Crystal, Case, Functional, Remark, Br 3d5/2 BE shift (reference: Br attached to H in HBr vapor) [eV], Final-state component ΔE_final of the Br 3d5/2 shift from Br bonded to H in HBr gas [eV]
hydroxyl-terminated hexagonal La2O3(0001) with a surface OH density of 10.0 nm⁻², "Br atom (bonded to 2 La of the surface; accepting 2 H bonds from O) of reacted HBr (split into Br (on La) and H (on O)), coverage 0.83 per nm²", r2SCAN ΔSCF on r2SCAN+rVV10 geometries, "not checked against measurements; one of several forms of this termination; the surface is metastable, as it has a lower form; other products may be lower; a little less sure, as it converged slowly", -5.22, -2.29